{"compound": "Hg2Mg2S3Se", "space_group": "Pmm2", "method": "PBEsol", "remark": "doubtful", "⟨ε∞⟩": 6.859, "orientationally averaged refractive index in the long-wavelength limit": 2.619}
{"compound": "γ''-Ni3Nb", "space_group": "No. 139", "method": "r2SCAN", "phonon contribution to the basal-plane electrical resistivity at 300 K [μΩ cm]": 9.442, "ρph(300 K) along c [μΩ cm]": 16.59, "electron-phonon mass enhancement parameter λ": 0.176, "electron mean free path (EMFP) at 300 K [nm]": 12.95}
{"compound": "AlGa2N2As", "space_group": "No. 156", "system": "external pressure of 6 GPa", "method": "WC", "volume [Å3/atom]": 13.9}
{"compound": "Cs2H2FI3", "space_group": "No. 42", "method": "HSE06", "minimum optical phonon frequency ω_min at the Γ point (imaginary modes negative) [cm^-1]": -34.61}